First-principles data

crystal & system & functional & remark & adsorption energy before reaction (negative if bound) [eV] & reaction energy (from the separated reactants to the product) [eV] \\
\hline
otherwise H-covered Si(001)-2×1 with rebonded SB steps & reaction BH3(g) → BH2* + H* (dissociative adsorption) at the two atoms of the upper terrace's last dimer (bare Si and bare Si), 4.73 nm² cell & r2SCAN+rVV10 & not checked against measurements & -2.24 & -2.18 \\
α-cristobalite SiO2(101) slab terminated by 4.9 single Si–OH groups per nm² of surface & etch step (*O)3SiF + CHF3(g) → (*O)2SiF2 + *OCHF2 (CHF3 breaking the Si-O back bond), periodic slab with a lateral area of 1.63 nm² & HSE06-D3(BJ)//r2SCAN+rVV10 & not checked against measurements & -0.31 & 0.49 \\
clean Si0.5Ge0.5(001)-(2×1) & reaction GeH4(g) → GeH3* + H* (dissociative adsorption) at the two atoms of one dimer (bare Si and bare Si), 2.46 nm² slab cell & rev-vdW-DF2//r2SCAN+rVV10 & not checked against measurements; one random arrangement of the alloy & -0.32 & -2.06 \\